With r2SCAN on HSE06 geometries, we obtain for N on O's site next to N on O's site in hexagonal La2O3 (P-3m1) (charge +2, spin 1, on the O site with 6 La at a mean 2.73 Å and the O site with 4 La at a mean 2.39 Å, about Cs symmetry, nucleus: La with 6 O at 2.32 to 2.83 Å and 2 N at 2.61 to 2.93 Å, 2.93 Å from the atom with the most spin) a local spin population from Voronoi analysis of 0.037 electrons. Calculations on the reaction PH3(g) + Cl* → PH2* + HCl(g) (exchange with a surface group; the molecule's H atom bonds to the surface group's Cl atom, and the rest of the molecule stays on the surface) at a surface Ga atom at the trench's edge on otherwise clean (001) surface of GaAs in the β2(2×4) structure (H bonded to a neighbouring As, A = 2.55 nm² per cell) with transition-state theory on rev-vdW-DF2//r2SCAN+rVV10 (remark: not checked against measurements; a higher saddle may lie on the way; the barrier may be largely the molecule's release from another site; the products lie above the transition state) yield a log10 of the reaction rate per free site in s⁻¹ from the gas at 1 Torr and 400 °C of -6.0, a log10 of the reaction rate per free site in s⁻¹ from the gas at 1 Torr and 550 °C of -4.4, a log10 of the reaction rate per free site in s⁻¹ from the gas at 1 Torr and 700 °C of -3.3, a log k (base 10, s⁻¹) referenced to the adsorbed state, T = 400 °C of -0.5, a log k (base 10, s⁻¹) referenced to the adsorbed state, T = 550 °C of 2.0 and a log k (base 10, s⁻¹) referenced to the adsorbed state, T = 700 °C of 3.6. With DFT (r2SCAN), we obtain for Se on P's site next to interstitial H in zinc-blende InP (F-43m) (charge 0, C3v symmetry, further mode above the host's phonon bands: the 3rd highest of 3, largest on a P with 4 In and 1 H as neighbours) a harmonic vibrational frequency of 352 cm^-1. Calculations on the reaction Ir(MeCp)(cod)* → Ir(MeCp)* + cod* on Ir(111) precovered with 7.4 O per nm² (1.61 nm² cell, cod: 1,5-cyclooctadiene) with optB88-vdW//rev-vdW-DF2 (remark: the same calculation in rev-vdW-DF2 missed its lab check on clean surfaces' barriers; DFT didn't follow the whole path) yield an apparent activation energy relative to the gas-phase reactant of 0.25 eV.